crystal; space group; theory; remark; magnetic moment [Bohr magnetons per atom]
DyBO3; R-3c; DFT-r2SCAN; 4f moments left out; 0.0
Pt2CuAu; R-3m; DFT-r2SCAN; -; 0.0
Lu2TlC; P63/mmc; DFT-r2SCAN; -; 0.0
Cs3GaWO6; P2; DFT-r2SCAN; -; 0.0